Calculated properties

crystal  symmetry  theory  incompressibility [GPa]
Ti3GaC4  Pm-3m  r2SCAN  238
Co19Si8B4  C2  r2SCAN  236
Cu2InAlS4  I-4  r²SCAN+rVV10  84
Y2SO6  P212121  r2SCAN  156